Calculated properties

1. the reaction CCO* → C2* + O* on Co(0001): rev-vdW-DF2 (remark: this method missed its lab check) activation barrier from the adsorbed reactant 1.89 eV
2. elementary step CH₂NH₂* + * → CHNH₂* + H* on RuAl(100) with Al termination: r2SCAN+rVV10//rev-vdW-DF2 (remark: the same calculation in rev-vdW-DF2 missed its lab check) activation barrier from the adsorbed reactant 1.82 eV
3. the reaction C2H5* → CH3* + CH2* on Al/Ir-terminated IrAl(110): optB88-vdW//rev-vdW-DF2 (remark: the same calculation in rev-vdW-DF2 missed its lab check) activation barrier from the adsorbed reactant 1.66 eV
4. reaction AlH2(Cp)* → AlH2* + (Cp)* on Al-terminated γ-TiAl(110): r2SCAN+rVV10//rev-vdW-DF2 (remark: the same calculation in rev-vdW-DF2 missed its lab check; a bond is so stretched that an adsorbate may be little more than its pieces; the slab's lower magnetic state isn't used) activation barrier from the adsorbed reactant 0.82 eV
5. bond scission of adsorbed CH₂NH that gives CH₂* and NH* on the Si-terminated (111) surface of CoSi₂: r2SCAN+rVV10//rev-vdW-DF2 (remark: the same calculation in rev-vdW-DF2 missed its lab check; the barrier may be too low, as DFT didn't follow the whole path) activation barrier from the adsorbed reactant 1.08 eV, energy of the transition state relative to the gas-phase reactant -0.82 eV
6. CH₃NH₂(a) → CH₃(a) + NH₂(a) on the molybdenum (111) surface: optB88-vdW//rev-vdW-DF2 (remark: the same calculation in rev-vdW-DF2 missed its lab check) activation barrier from the adsorbed reactant 1.55 eV, energy of the transition state relative to the gas-phase reactant 0.27 eV
7. CH₂OH* → CHOH* + H* on the Al-terminated θ-CuAl₂(001) surface: optB88-vdW//rev-vdW-DF2 (remark: the same calculation in rev-vdW-DF2 missed its lab check) activation barrier from the adsorbed reactant 1.55 eV
8. AlCl₂F(a) → AlClF(a) + Cl(a) on CoAl(110)-Al/Co: RPBE//rev-vdW-DF2 activation barrier from the adsorbed reactant 0.11 eV, energy of the transition state relative to the gas-phase reactant -1.01 eV
9. the reaction IrCp(CO)* → Ir(Cp)* + CO* on Ir(111): RPBE//rev-vdW-DF2 activation barrier from the adsorbed reactant 0.04 eV
10. *PFO → *PO + *F over Ru(0001): rev-vdW-DF2 (remark: this method missed its lab check) activation barrier from the adsorbed reactant 0.86 eV
11. CH₂CHC* ⟶ CHCHC* + H* at the Si-terminated (011) facet of IrSi (lattice constants b < a < c): optB88-vdW//rev-vdW-DF2 (remark: the same calculation in rev-vdW-DF2 missed its lab check) activation barrier from the adsorbed reactant 0.94 eV
12. reaction ZrCpCl2* → ZrCl2* + (Cp)* on Si-terminated ZrSi2(021) (axes c < a < b): optB88-vdW//rev-vdW-DF2 (remark: the same calculation in rev-vdW-DF2 missed its lab check; close to its periodic image, so may depend on the cell's size; the barrier may be too low, as DFT didn't follow the whole path; a much lower path may exist) activation barrier from the adsorbed reactant 2.01 eV